Relaxed structures from a DFT study of cyclo[C(CH3)CH2CH2CH2CH2] adsorbed on Rh(100)

They can include metastable forms and reference structures, such as a clean host or a free molecule. Learned potentials proposed many of the starting structures, and made any amorphous part.

A slab (C6H11Rh80), relaxed in rev-vdW-DF2 with the first 48 atoms held:
97
Lattice="10.7803 0 0 0 10.7803 0 0 0 25" pbc="T T F"
Rh 0 0 6
Rh 2.695 0 6
Rh 5.39 0 6
Rh 8.085 0 6
Rh 0 2.695 6
Rh 2.695 2.695 6
Rh 5.39 2.695 6
Rh 8.085 2.695 6
Rh 0 5.39 6
Rh 2.695 5.39 6
Rh 5.39 5.39 6
Rh 8.085 5.39 6
Rh 0 8.085 6
Rh 2.695 8.085 6
Rh 5.39 8.085 6
Rh 8.085 8.085 6
Rh 1.347 1.347 7.906
Rh 4.043 1.347 7.906
Rh 6.738 1.347 7.906
Rh 9.433 1.347 7.906
Rh 1.347 4.043 7.906
Rh 4.043 4.043 7.906
Rh 6.738 4.043 7.906
Rh 9.433 4.043 7.906
Rh 1.347 6.738 7.906
Rh 4.043 6.738 7.906
Rh 6.738 6.738 7.906
Rh 9.433 6.738 7.906
Rh 1.347 9.433 7.906
Rh 4.043 9.433 7.906
Rh 6.738 9.433 7.906
Rh 9.433 9.433 7.906
Rh 0 0 9.811
Rh 2.695 0 9.811
Rh 5.39 0 9.811
Rh 8.085 0 9.811
Rh 0 2.695 9.811
Rh 2.695 2.695 9.811
Rh 5.39 2.695 9.811
Rh 8.085 2.695 9.811
Rh 0 5.39 9.811
Rh 2.695 5.39 9.811
Rh 5.39 5.39 9.811
Rh 8.085 5.39 9.811
Rh 0 8.085 9.811
Rh 2.695 8.085 9.811
Rh 5.39 8.085 9.811
Rh 8.085 8.085 9.811
Rh 1.345 1.344 11.732
Rh 4.044 1.346 11.73
Rh 6.743 1.343 11.748
Rh 9.431 1.349 11.746
Rh 1.349 4.045 11.726
Rh 4.043 4.045 11.726
Rh 6.743 4.037 11.736
Rh 9.43 4.041 11.733
Rh 1.351 6.738 11.726
Rh 4.041 6.736 11.727
Rh 6.737 6.738 11.73
Rh 9.432 6.741 11.73
Rh 1.343 9.436 11.735
Rh 4.042 9.433 11.73
Rh 6.74 9.437 11.742
Rh 9.427 9.438 11.748
Rh 0.021 2.71 13.543
Rh 5.371 2.7 13.545
Rh 8.085 5.4 13.55
Rh 0.01 8.071 13.548
Rh 5.378 8.078 13.545
Rh 0.01 0.005 13.579
Rh 2.704 0 13.555
Rh 2.695 2.694 13.551
Rh 8.09 2.717 13.59
Rh 2.695 5.39 13.555
Rh 5.392 5.391 13.555
Rh 10.779 5.392 13.553
Rh 2.695 8.087 13.554
Rh 8.086 8.079 13.563
Rh 5.391 10.778 13.559
Rh 8.093 0.015 13.671
H 10.428 10.715 15.546
H 8.58 2.424 15.564
H 7.856 8.158 15.619
C 8.204 0.252 15.795
H 6.834 1.955 15.884
H 6.255 9.981 15.981
C 7.886 1.702 16.093
H 10.138 8.452 16.197
C 9.583 10.588 16.294
C 7.237 10.061 16.485
C 7.99 8.737 16.576
C 9.468 9.122 16.765
H 9.909 0.475 17.115
H 8.075 1.939 17.161
H 7.606 8.065 17.358
H 7.036 10.446 17.507
H 9.761 9.042 17.823

A slab (C6H11Rh80), relaxed in rev-vdW-DF2 with the first 48 atoms held:
97
Lattice="10.7803 0 0 0 10.7803 0 0 0 25" pbc="T T F"
Rh 0 0 6
Rh 2.695 0 6
Rh 5.39 0 6
Rh 8.085 0 6
Rh 0 2.695 6
Rh 2.695 2.695 6
Rh 5.39 2.695 6
Rh 8.085 2.695 6
Rh 0 5.39 6
Rh 2.695 5.39 6
Rh 5.39 5.39 6
Rh 8.085 5.39 6
Rh 0 8.085 6
Rh 2.695 8.085 6
Rh 5.39 8.085 6
Rh 8.085 8.085 6
Rh 1.347 1.347 7.906
Rh 4.043 1.347 7.906
Rh 6.738 1.347 7.906
Rh 9.433 1.347 7.906
Rh 1.347 4.043 7.906
Rh 4.043 4.043 7.906
Rh 6.738 4.043 7.906
Rh 9.433 4.043 7.906
Rh 1.347 6.738 7.906
Rh 4.043 6.738 7.906
Rh 6.738 6.738 7.906
Rh 9.433 6.738 7.906
Rh 1.347 9.433 7.906
Rh 4.043 9.433 7.906
Rh 6.738 9.433 7.906
Rh 9.433 9.433 7.906
Rh 0 0 9.811
Rh 2.695 0 9.811
Rh 5.39 0 9.811
Rh 8.085 0 9.811
Rh 0 2.695 9.811
Rh 2.695 2.695 9.811
Rh 5.39 2.695 9.811
Rh 8.085 2.695 9.811
Rh 0 5.39 9.811
Rh 2.695 5.39 9.811
Rh 5.39 5.39 9.811
Rh 8.085 5.39 9.811
Rh 0 8.085 9.811
Rh 2.695 8.085 9.811
Rh 5.39 8.085 9.811
Rh 8.085 8.085 9.811
Rh 1.351 1.348 11.726
Rh 4.041 1.346 11.727
Rh 6.737 1.348 11.73
Rh 9.432 1.35 11.73
Rh 1.343 4.045 11.735
Rh 4.042 4.043 11.73
Rh 6.74 4.047 11.742
Rh 9.427 4.047 11.748
Rh 1.345 6.734 11.733
Rh 4.044 6.736 11.73
Rh 6.743 6.733 11.748
Rh 9.431 6.739 11.746
Rh 1.349 9.435 11.726
Rh 4.043 9.435 11.726
Rh 6.742 9.427 11.736
Rh 9.43 9.431 11.733
Rh 8.085 0.009 13.55
Rh 0.01 2.681 13.548
Rh 5.378 2.688 13.545
Rh 0.02 8.1 13.543
Rh 5.371 8.091 13.544
Rh 2.695 0 13.555
Rh 5.392 0.001 13.555
Rh 10.779 0.002 13.553
Rh 2.695 2.697 13.554
Rh 8.086 2.689 13.563
Rh 0.009 5.395 13.578
Rh 2.704 5.39 13.554
Rh 5.391 5.388 13.559
Rh 2.695 8.084 13.551
Rh 8.091 8.107 13.59
Rh 8.092 5.405 13.67
H 10.419 5.328 15.539
H 7.88 2.76 15.616
H 8.551 7.814 15.572
C 8.195 5.637 15.795
H 6.81 7.328 15.888
H 6.255 4.567 15.975
C 7.864 7.084 16.098
H 10.156 3.072 16.219
C 9.578 5.204 16.293
C 7.235 4.656 16.482
C 8.001 3.339 16.576
C 9.473 3.74 16.773
H 9.906 5.879 17.106
H 8.05 7.318 17.168
H 7.619 2.662 17.353
H 7.028 5.039 17.504
H 9.755 3.672 17.835

A slab (C6H11Rh80), relaxed in rev-vdW-DF2 with the first 48 atoms held:
97
Lattice="10.7803 0 0 0 10.7803 0 0 0 25" pbc="T T F"
Rh 0 0 6
Rh 2.695 0 6
Rh 5.39 0 6
Rh 8.085 0 6
Rh 0 2.695 6
Rh 2.695 2.695 6
Rh 5.39 2.695 6
Rh 8.085 2.695 6
Rh 0 5.39 6
Rh 2.695 5.39 6
Rh 5.39 5.39 6
Rh 8.085 5.39 6
Rh 0 8.085 6
Rh 2.695 8.085 6
Rh 5.39 8.085 6
Rh 8.085 8.085 6
Rh 1.347 1.347 7.906
Rh 4.043 1.347 7.906
Rh 6.738 1.347 7.906
Rh 9.433 1.347 7.906
Rh 1.347 4.043 7.906
Rh 4.043 4.043 7.906
Rh 6.738 4.043 7.906
Rh 9.433 4.043 7.906
Rh 1.347 6.738 7.906
Rh 4.043 6.738 7.906
Rh 6.738 6.738 7.906
Rh 9.433 6.738 7.906
Rh 1.347 9.433 7.906
Rh 4.043 9.433 7.906
Rh 6.738 9.433 7.906
Rh 9.433 9.433 7.906
Rh 0 0 9.811
Rh 2.695 0 9.811
Rh 5.39 0 9.811
Rh 8.085 0 9.811
Rh 0 2.695 9.811
Rh 2.695 2.695 9.811
Rh 5.39 2.695 9.811
Rh 8.085 2.695 9.811
Rh 0 5.39 9.811
Rh 2.695 5.39 9.811
Rh 5.39 5.39 9.811
Rh 8.085 5.39 9.811
Rh 0 8.085 9.811
Rh 2.695 8.085 9.811
Rh 5.39 8.085 9.811
Rh 8.085 8.085 9.811
Rh 1.35 1.341 11.723
Rh 4.043 1.344 11.724
Rh 9.433 1.348 11.724
Rh 6.74 1.355 11.726
Rh 1.344 4.039 11.723
Rh 4.047 4.04 11.725
Rh 1.341 6.736 11.727
Rh 4.045 6.737 11.727
Rh 1.35 9.431 11.727
Rh 4.039 9.433 11.727
Rh 6.733 9.432 11.721
Rh 9.434 9.428 11.724
Rh 6.757 4.066 11.774
Rh 9.422 4.053 11.755
Rh 6.743 6.731 11.752
Rh 9.424 6.725 11.753
Rh 0.017 2.678 13.54
Rh 5.374 2.671 13.545
Rh 2.691 5.386 13.544
Rh 8.089 8.121 13.548
Rh 8.084 10.778 13.545
Rh 2.695 0.001 13.554
Rh 2.694 2.697 13.55
Rh 8.091 2.653 13.552
Rh 0.027 5.389 13.559
Rh 5.346 5.412 13.56
Rh 0.005 8.088 13.551
Rh 2.693 8.082 13.553
Rh 5.385 8.096 13.551
Rh 5.394 10.775 13.551
Rh 10.778 10.776 13.552
Rh 8.046 5.302 13.854
H 8.472 6.708 14.986
H 10.62 4.762 15.671
H 5.554 5.048 15.813
H 9.01 2.931 15.913
C 7.725 4.737 15.884
H 6.067 3.33 15.962
C 8.15 6.152 16.062
C 6.312 4.366 16.26
H 7.36 6.844 16.384
C 8.816 3.856 16.495
C 10.042 4.763 16.631
H 10.131 6.977 16.61
C 9.45 6.154 16.875
H 6.183 4.433 17.359
H 10.749 4.441 17.408
H 8.471 3.525 17.495
H 9.173 6.269 17.938

A slab (C6H11Rh80), relaxed in rev-vdW-DF2 with the first 48 atoms held:
97
Lattice="10.7803 0 0 0 10.7803 0 0 0 25" pbc="T T F"
Rh 0 0 6
Rh 2.695 0 6
Rh 5.39 0 6
Rh 8.085 0 6
Rh 0 2.695 6
Rh 2.695 2.695 6
Rh 5.39 2.695 6
Rh 8.085 2.695 6
Rh 0 5.39 6
Rh 2.695 5.39 6
Rh 5.39 5.39 6
Rh 8.085 5.39 6
Rh 0 8.085 6
Rh 2.695 8.085 6
Rh 5.39 8.085 6
Rh 8.085 8.085 6
Rh 1.347 1.347 7.906
Rh 4.043 1.347 7.906
Rh 6.738 1.347 7.906
Rh 9.433 1.347 7.906
Rh 1.347 4.043 7.906
Rh 4.043 4.043 7.906
Rh 6.738 4.043 7.906
Rh 9.433 4.043 7.906
Rh 1.347 6.738 7.906
Rh 4.043 6.738 7.906
Rh 6.738 6.738 7.906
Rh 9.433 6.738 7.906
Rh 1.347 9.433 7.906
Rh 4.043 9.433 7.906
Rh 6.738 9.433 7.906
Rh 9.433 9.433 7.906
Rh 0 0 9.811
Rh 2.695 0 9.811
Rh 5.39 0 9.811
Rh 8.085 0 9.811
Rh 0 2.695 9.811
Rh 2.695 2.695 9.811
Rh 5.39 2.695 9.811
Rh 8.085 2.695 9.811
Rh 0 5.39 9.811
Rh 2.695 5.39 9.811
Rh 5.39 5.39 9.811
Rh 8.085 5.39 9.811
Rh 0 8.085 9.811
Rh 2.695 8.085 9.811
Rh 5.39 8.085 9.811
Rh 8.085 8.085 9.811
Rh 1.347 1.344 11.727
Rh 4.043 1.347 11.734
Rh 9.432 1.347 11.728
Rh 6.732 1.352 11.736
Rh 1.346 4.043 11.728
Rh 4.045 4.045 11.744
Rh 6.737 4.044 11.745
Rh 9.429 4.046 11.735
Rh 1.348 6.739 11.729
Rh 4.048 6.733 11.746
Rh 6.735 6.734 11.744
Rh 9.432 6.737 11.732
Rh 1.346 9.434 11.728
Rh 4.043 9.431 11.732
Rh 6.736 9.433 11.731
Rh 9.435 9.433 11.728
Rh 2.675 2.69 13.544
Rh 2.688 8.089 13.548
Rh 8.091 8.098 13.547
Rh 0 0.001 13.556
Rh 8.083 -0.001 13.554
Rh 0 2.697 13.553
Rh 5.394 2.682 13.578
Rh 8.101 2.682 13.553
Rh 0.012 5.391 13.553
Rh 2.693 5.387 13.552
Rh 8.101 5.397 13.573
Rh 0 8.083 13.555
Rh 5.397 8.088 13.56
Rh 2.696 10.779 13.556
Rh 5.389 10.772 13.556
Rh 5.405 5.373 13.665
H 5.008 3.072 15.454
H 7.762 5.576 15.514
C 5.516 5.242 15.784
H 7.606 3.194 16.024
H 3.654 6.379 16.012
H 5.131 7.387 16.023
C 4.965 3.889 16.254
C 6.981 5.263 16.276
C 4.709 6.411 16.334
H 3.9 3.935 16.523
C 7.279 3.871 16.843
H 7.095 6.048 17.047
C 5.915 3.412 17.361
H 4.726 6.392 17.444
H 5.851 2.33 17.544
H 8.075 3.874 17.601
H 5.67 3.932 18.305

A slab (C6H11Rh80), relaxed in rev-vdW-DF2 with the first 48 atoms held:
97
Lattice="10.7803 0 0 0 10.7803 0 0 0 25" pbc="T T F"
Rh 0 0 6
Rh 2.695 0 6
Rh 5.39 0 6
Rh 8.085 0 6
Rh 0 2.695 6
Rh 2.695 2.695 6
Rh 5.39 2.695 6
Rh 8.085 2.695 6
Rh 0 5.39 6
Rh 2.695 5.39 6
Rh 5.39 5.39 6
Rh 8.085 5.39 6
Rh 0 8.085 6
Rh 2.695 8.085 6
Rh 5.39 8.085 6
Rh 8.085 8.085 6
Rh 1.347 1.347 7.906
Rh 4.043 1.347 7.906
Rh 6.738 1.347 7.906
Rh 9.433 1.347 7.906
Rh 1.347 4.043 7.906
Rh 4.043 4.043 7.906
Rh 6.738 4.043 7.906
Rh 9.433 4.043 7.906
Rh 1.347 6.738 7.906
Rh 4.043 6.738 7.906
Rh 6.738 6.738 7.906
Rh 9.433 6.738 7.906
Rh 1.347 9.433 7.906
Rh 4.043 9.433 7.906
Rh 6.738 9.433 7.906
Rh 9.433 9.433 7.906
Rh 0 0 9.811
Rh 2.695 0 9.811
Rh 5.39 0 9.811
Rh 8.085 0 9.811
Rh 0 2.695 9.811
Rh 2.695 2.695 9.811
Rh 5.39 2.695 9.811
Rh 8.085 2.695 9.811
Rh 0 5.39 9.811
Rh 2.695 5.39 9.811
Rh 5.39 5.39 9.811
Rh 8.085 5.39 9.811
Rh 0 8.085 9.811
Rh 2.695 8.085 9.811
Rh 5.39 8.085 9.811
Rh 8.085 8.085 9.811
Rh 1.348 1.347 11.73
Rh 4.044 1.349 11.727
Rh 6.734 1.347 11.726
Rh 9.433 1.345 11.73
Rh 1.343 4.048 11.736
Rh 4.042 4.04 11.726
Rh 6.736 4.041 11.726
Rh 9.436 4.044 11.733
Rh 1.343 6.742 11.748
Rh 4.042 6.739 11.73
Rh 6.74 6.742 11.733
Rh 9.434 6.736 11.746
Rh 1.345 9.428 11.743
Rh 4.043 9.432 11.73
Rh 6.742 9.43 11.735
Rh 9.439 9.428 11.748
Rh 2.707 0.007 13.545
Rh 8.075 0.014 13.547
Rh 2.714 5.385 13.544
Rh 8.065 5.376 13.543
Rh 10.779 0.006 13.564
Rh 0 2.686 13.55
Rh 2.693 2.694 13.555
Rh 5.39 2.695 13.555
Rh 8.086 2.693 13.553
Rh 5.39 5.392 13.551
Rh 10.775 5.368 13.59
Rh 2.695 8.087 13.559
Rh 5.381 8.085 13.555
Rh 8.076 8.081 13.579
Rh 5.39 10.778 13.554
Rh 10.773 8.069 13.671
H 8.448 8.165 15.538
H 10.302 5.658 15.568
H 0.21 10.704 15.618
C 10.669 7.833 15.796
H 1.266 6.135 15.885
H 1.834 8.893 15.972
C 0.213 6.385 16.096
C 9.288 8.273 16.295
H 8.718 10.408 16.253
C 0.856 8.808 16.482
C 0.096 10.128 16.58
C 9.405 9.731 16.791
H 8.952 7.592 17.1
H 0.026 6.148 17.164
H 0.486 0.024 17.354
H 1.064 8.422 17.502
H 9.138 9.787 17.857
